Simulation summary

r2SCAN+U gives zinc nickel platinum oxide (ZnNiPt2O6) (No. 65) a calculated band gap of 1.19 eV.

r2SCAN predicts that titanium vanadium iron germanide (TiVFe4Ge2) (No. 166) has a calculated band gap of 0.00 eV.